{"compound": "monoclinic Sn6SSe2Te3", "space_group": "C2/m", "system": "+1% biaxial strain in the (001) plane", "method": "LDA", "ΔE vs. the undeformed cell [meV/atom]": 1.374, "mean in-plane stress (negative in compression) [GPa]": 0.797}